First-principles data

scalar-relativistic r2SCAN gives the isolated neutral Rb–Sn diatomic system (lowest electronic state found) a HOMO energy at 0.7 Å of -3.11 eV, a HOMO energy at 0.8 Å of -2.99 eV, a HOMO energy at 0.9 Å of -3.00 eV, a HOMO energy at 1 Å of -3.05 eV, a HOMO energy at 1.1 Å of -3.06 eV and a HOMO energy at 1.2 Å of -3.04 eV.

scalar-relativistic r2SCAN predicts that the isolated neutral As–Os diatomic system (lowest electronic state found) has a HOMO energy at 1.4 Å of -5.04 eV, a HOMO energy at 1.5 Å of -5.12 eV, a HOMO energy at 1.6 Å of -5.12 eV, a HOMO energy at 1.8 Å of -5.05 eV and a HOMO energy at 2 Å of -4.95 eV.

scalar-relativistic r2SCAN gives the isolated neutral K–Fe diatomic system (lowest electronic state found) a HOMO energy at 0.5 Å of -2.09 eV, a HOMO energy at 0.6 Å of -3.83 eV, a HOMO energy at 0.7 Å of -4.03 eV, a HOMO energy at 0.8 Å of -4.38 eV, a HOMO energy at 0.9 Å of -5.75 eV and a HOMO energy at 1 Å of -5.30 eV.

scalar-relativistic r2SCAN gives the isolated neutral Li–Ti diatomic system (lowest electronic state found) a HOMO energy at 0.3 Å of -3.83 eV, a HOMO energy at 0.35 Å of -3.84 eV, a HOMO energy at 0.4 Å of -3.95 eV, a HOMO energy at 0.45 Å of -3.91 eV, a HOMO energy at 0.5 Å of -3.48 eV and a HOMO energy at 0.6 Å of -4.77 eV.